hydroxylated monoclinic ZrO2 (-111) facet with 4.5 μ-OH groups per nm², surface Zr atom (bonded to 6 O, and to O of the adsorbate; 1.8 Å below the adsorbate-free surface's top heavy atom) beside the adsorbed product of the step O-Zr(C5H5)(NMe2)2* + O3 → O-Zr(C5H5)(NMe2)(NMeCH2-OOOH)* (earlier: ZrCp(NMe2)3 binds at O-H and loses NMe2 as HNMe2), 0.75 nm⁻² coverage; PBEsol ΔSCF on r²SCAN+rVV10 geometries (remark: its lab check passed, but had no case like this; its calibration, in a metal, may not carry over; the product may have lower forms; less sure for a transition metal in a compound); core-level Zr 3d5/2 binding energy (from the vacuum level of the adsorbate-free surface, calibrated to one measured line) 186.00 eV
Si on Nb's site in amorphous Ni60Nb40, mean over sites; PBEsol on r²SCAN geometries (remark: not checked against measurements; a learned potential made the glass; only 2 sites gave a value); substitution energy (against bulk Si and bulk Nb) -0.58 eV